Calculated properties

Calculations on Mn on Hf's site in HfZrO4 [Pc] (net spin 2 μB at charge +1 and 3 μB at charge 0) with HSE06 (remark: the spin is unsure; may be a broken-symmetry spin state; such values missed their lab check) yield an E_rel (q = +1, from the q = 0 geometry) of 1.08 eV, a Huang–Rhys factor in charge state +1, starting from the geometry of charge state 0 of 34, an effective mode energy in charge state +1, one-dimensional +1/0 configuration coordinate of 26 meV, an E_rel (q = 0, from the q = +1 geometry) of 1.17 eV, a Huang–Rhys factor in charge state 0, starting from the geometry of charge state +1 of 35 and an effective mode energy in charge state 0, one-dimensional +1/0 configuration coordinate of 28 meV.
With r²SCAN, we obtain for a Ga atom (bonded to 4 O at 1.81 to 1.91 Å) (the higher in coupling of 2 such) in amorphous InGaZnO4 (cooled at 270 K/ps) (defect-free, quenched sample 6) (remark: such values missed their lab check; a learned potential made the glass) a C_Q(⁷¹Ga) of 18.4 MHz and a ηQ of 0.66.
Calculations on hydrolysis of the Ge–O bond of GeF3-OSiH3 (a cluster model of SiGe oxide) in aqueous solution (associative reaction in pure water with 3 more waters included explicitly) with ωB97M-V/SMD//B3LYP-D4 (remark: this method missed its lab check) yield a ΔG of the reactant complex vs. separated reactants (25 °C) of 24.3 kJ/mol, a ΔG for forming the first intermediate, an adduct, from the separate reactants at 25 °C of -32.0 kJ/mol, a ΔG‡(TS2) with respect to the separated reactants for Ge–O bond formation at 25 °C of -22.9 kJ/mol, a Gibbs energy ΔG of the 2nd intermediate (addition complex) relative to the infinitely separated reactants at 25 °C of -52.4 kJ/mol, a Gibbs free energy change at 25 °C from the separated reactants to the third transition state (2 H transfers) of -24.3 kJ/mol and a free energy of adduct intermediate IM3 with respect to the isolated reactants at 25 °C of -34.8 kJ/mol.
Calculations on the reaction O-H* + Hf(NMe2)4 → O-Hf(NMe2)3* + HNMe2 (Hf(NMe2)4 = tetrakis(dimethylamido)hafnium) at a full inhibitor layer of tris(dimethylamino)(methyl)silane (bound by SiMe(NMe2)3 + H* → SiC5H15N2* + C2H7N; 1.4 per nm²), less one molecule per cell, on amorphous SiO2 with 4.1 OH/nm² (1.45 nm² supercell, gas pressure 10 Pa) with transition-state theory on r²SCAN+rVV10 (remark: not checked against measurements; an upper limit; one patch of a glass that a learned potential made; other bonds change too; the slab has a lower form; with estimated vibrations) yield an Ea,des of the gaseous product at 250 °C (Arrhenius) of 0.65 eV, a log10 of the prefactor of desorption of the gaseous product in s⁻¹ at 250 °C of 16.8 and a decadic logarithm of the rate constant for release of the gaseous product from the surface in s⁻¹ at 250 °C of 10.6.
With transition-state theory on ωB97M-V//PBE0-D3(BJ), we obtain for the gas-phase reaction AlHMe2 + H2O → AlHMe(OH) + CH4 (remark: not checked against measurements; the reactants first form a complex; the barrier from the reactants' complex may be much higher) a common logarithm of the pseudo-unimolecular rate constant in s⁻¹ at 200 °C with the co-reactant at 100 Pa of 3.3, a common logarithm of the pseudo-unimolecular rate constant in s⁻¹ at 300 °C with the co-reactant at 100 Pa of 3.2 and a common logarithm of the pseudo-unimolecular rate constant in s⁻¹ at 400 °C with the co-reactant at 100 Pa of 3.1.
With HISS, we obtain for an O vacancy with added 2 H near the interface of amorphous SiO2 on amorphous InGaZnO4 (5.6 Å into the amorphous SiO2 from interface 1) (remark: one site in one model; the passivant doesn't stay bonded at the defect; includes a wider rearrangement of the stack; an unsure charge correction; the same calculation in HSE06 missed its lab check) an E(+4/+2) − EV, with EV of amorphous InGaZnO4 of 3.29 eV.
With scalar-relativistic MP2, we obtain for a single gas-phase pair of neutral P and La atoms (lowest state found, E(AB) − E(A) − E(B)) (remark: not checked against measurements) a pair interaction energy at an interatomic distance of 0.5 Å of 1495.7 eV, a pair interaction energy at an interatomic distance of 0.6 Å of 874.5 eV, a pair interaction energy at an interatomic distance of 0.7 Å of 525.9 eV, a pair interaction energy at an interatomic distance of 0.8 Å of 336.5 eV, a pair interaction energy at an interatomic distance of 0.9 Å of 229.2 eV and a pair interaction energy at an interatomic distance of 1 Å of 158.3 eV.
With PBE0-D3(BJ)//ωB97X-D3(BJ), we obtain for the reactant complex of the gas-phase addition MoOCl3 + H2O → Mo(OH)2Cl3 (doublet) (remark: not checked against measurements) a relative enthalpy ΔH at 298 K (isolated reactants taken as zero) of -84.7 kJ/mol.
Calculations on the gas-phase oxidative addition Ru(C2H5)Cp(CO) + SiH2Cl2 → RuH(SiHCl2)(C2H5)Cp(CO) with transition-state theory with Eckart tunneling on r²SCAN-D4//ωB97X-D3(BJ) (remark: the same calculation in ωB97M-V missed its lab check on rates; may be far slower at low pressure) yield a decadic logarithm of the reaction rate constant in cm³ per molecule per second at 100 °C in the high-pressure limit of -20.1, a decadic logarithm of the reaction rate constant in cm³ per molecule per second at 200 °C in the high-pressure limit of -19.0, a decadic logarithm of the reaction rate constant in cm³ per molecule per second at 300 °C in the high-pressure limit of -18.3 and a decadic logarithm of the reaction rate constant in cm³ per molecule per second at 400 °C in the high-pressure limit of -17.8.
With r²SCAN+rVV10, we obtain for lutetium-doped wurtzite Ga0.75Sc0.25N (16.7% of cation sites) (relaxed lattice parameters and positions (zero stress), one Ga28Sc12Lu8N48 SQS, no configurational averaging) a mean Z* of Ga normal to the c axis of 2.74 e, a mean transverse (Born) effective charge Z*T of Ga for displacement and polarization along c of 2.81 e, a mean Z* of Lu normal to the c axis of 2.86 e, a mean transverse (Born) effective charge Z*T of Lu for displacement and polarization along c of 3.23 e, a mean Z* of Sc normal to the c axis of 3.04 e and a mean transverse (Born) effective charge Z*T of Sc for displacement and polarization along c of 3.36 e.
Calculations on cubic Cu [Fm-3m] (under [110] uniaxial tensile stress) with r²SCAN yield a frequency of the softest non-translational phonon mode in a small supercell under 6.2% tensile strain (negative values denote imaginary modes) of 1.90 THz.
Calculations on Ru2 cluster adsorbed on clean MgO(100) (lowest-energy 3D or upright configuration) with r²SCAN+rVV10 yield a minimum Ru-Ru interatomic distance in the cluster of 2.14 Å, a min. distance to a surface oxygen atom of 2.28 Å, a net Bader charge of the cluster of -0.24 e, a total Hirshfeld spin moment of the cluster of 3.9 Bohr magnetons and a cluster–substrate binding energy excluding the relaxation of the detached cluster (positive = bound) of 1.42 eV.
Calculations on the aqueous oxidation of the Si-Si bond of Si(SiH3)2(OH)-SiH3 (a cluster model of silicon) by H2O2 with F⁻ (3 further explicit waters, etchant at 1 mol/L, its parts already together, multistep oxidation) with LC-ωPBE-D3(BJ)/SMD//B3LYP-D4 (remark: this method missed its lab check) yield a Gibbs free energy barrier at 25 °C (largest rise from the reactants or any preceding minimum) of 98.6 kJ/mol and a log₁₀(k_TST/s⁻¹) per bond (25 °C, [preassociated etchant] = 1 M) of -4.5.
With r²SCAN+rVV10, we obtain for GeCl4 adsorbed on bare W(110) (coverage 0.88 per nm², reacted: split into GeCl (on W) and 3 × Cl (on W), 3 Ge-Cl bonds opened) a QTAIM net charge on the adsorbate's original atoms of -2.29 e and a ΔΦ of -0.03 eV.
Calculations on the overall ALD reaction MoBr4(g) + 4 SiH(CH3)3(g) → Mo(s) + 4 SiBr(CH3)3(g) + 2 H2(g) with ωB97M(2) with measured sublimation enthalpies (remark: the same calculation in ωB97M-V missed its lab check) yield a reaction enthalpy at 298 K of -3.94 eV.
With RPBE//rev-vdW-DF2, we obtain for the reaction Ru(C2H5)Cp(CO)* → Ru(C2H5)(Cp)* + CO* on Ru(10-11) (remark: this method puts whole depositions too far uphill; a bond is so stretched that an adsorbate may be little more than its pieces) a reaction energy with each species adsorbed separately of 0.17 eV.